{"compound": "bare Ru(0001)", "system": "surface Ru atom (bonded to 9 Ru, and to I of the adsorbate; level with the adsorbate-free surface's top heavy atom; one of 11 alike) beside reacted SiI4 (split into Si (on Ru) and 4 × I (on Ru)), coverage 0.99 per nm²", "method": "r²SCAN on r²SCAN+rVV10 geometries", "remark": "other products may be lower", "Bader charge on Ru in the ground state [e]": 0.02, "Bader charge on core-ionised Ru, counting the hole's positive charge [e]": -0.26, "spread of initial-state Ru 3d5/2 binding-energy shifts over like sites (maximum minus minimum) [eV]": 0.11}